Calculated properties

MgCaRb2As2 [P-4m2, No. 115] | SOGGA | calculated direct gap E_g,dir 1.233 eV
Be5STe4 [R3m] | PBEsol | lowest optical-branch frequency at the BZ center (negative for an imaginary mode) 48.10 cm-1
Sn2PtLaSi [I4mm, No. 107] | r2SCAN | compression modulus 92 GPa
Hg7Sn [Fm-3m] | PBEsol | compression modulus 43 GPa